DD-r2SCANH with spin-orbit coupling run on Cd5OS4 (I-4m2) finished: computed Eg = 2.23 eV
Boltzmann equation in r2SCAN+rVV10 run on Ca₄Se₅Zn (R3m, rhombohedral) finished: average relative linewidth ⟨Γ/ω⟩ at 300 K from the r2SCAN phonon Boltzmann equation = 9.84 %
r²SCAN run on CdInPS (R3m, rhombohedral) finished: κ_lat along the a axis at 300 K from the phonon Boltzmann equation in r2SCAN = 18.90 W/(m·K), lattice contribution to the thermal conductivity along b at 300 K (Boltzmann transport, r2SCAN meta-GGA) = 18.90 W/(m·K), c-axis lattice thermal conductivity at 300 K from the Boltzmann transport equation with r2SCAN = 17.74 W/(m·K), Λ50 at 300 K (phonon BTE, r2SCAN) = 222.1 nm, isotopically pure average lattice thermal conductivity at 300 K (r2SCAN, BTE) = 19.13 W/(m·K), 4ph scattering rate Γ_4ph normalised by the total rate for heat-carrying modes at 300 K (BTE with r2SCAN force constants) = 23.5 %
anisotropic Eliashberg theory in r2SCAN run on CNTi₄ (P2₁/c, monoclinic) finished: anisotropic Eliashberg Tc (r2SCAN) = 0.2 K
r²SCAN run on Y2Ni5Zn12 (R-3m) finished: bulk elastic modulus = 114 GPa
HSE run on Bi₆O₁₂Zr (R-3, rhombohedral) finished: largest local moment = 0.17 μB, saturation magnetisation μ_0M_s = 0.08 T
r²SCAN run on ReBe2 (P63/mmc), (0001) surface finished: γ_surf = 2.93 J m⁻²
Boltzmann equation in r2SCAN, with La's mass set to 300 run on La2MgTiO6 (P21/c), temperature: 300, mass of: La, mass: 300.0 finished: coherence fraction κC/(κP + κC) at 300 K from r2SCAN BTE calculations with one element's mass modified = 11.53 %, relative weight of four-phonon processes in the scattering of heat-conducting phonons at 300 K after changing the mass of one atomic species (r2SCAN Boltzmann transport) = 10.2 %, κ-weighted median phonon MFP at 300 K with mass substitution on one element (Boltzmann transport, r2SCAN meta-GGA) = 67.9 nm, κL along a at 300 K (BTE, r2SCAN, one element's mass modified) = 4.78 W/(m·K), κl,b (300 K, BTE, r2SCAN, mass substitution on one element) = 3.73 W/(m·K), κph ∥ c (300 K, phonon BTE, DFT-r2SCAN, modified mass for one element) = 4.58 W/(m·K)
r²SCAN run on Ca₁₁Fe₂N₁₀ (Cm, monoclinic) (remark: without LO-TO splitting) finished: maximum zone-center phonon frequency (no LO-TO splitting) = 821 1/cm
isotropic Eliashberg theory in r2SCAN run on Ba2MgIn3 (Cm) finished: r2SCAN-based isotropic Migdal–Eliashberg critical temperature corrected for spin-orbit interaction where applicable = 0.1 K
HSE run on Lu4Zr3O12 (P-1) finished: computed minimum vertical gap between the valence and conduction bands = 5.97 eV, computed band gap including spin-orbit coupling = 5.83 eV
r2SCAN+rVV10 run on Mn5C2 (C2/c) finished: computed Eg = 0.00 eV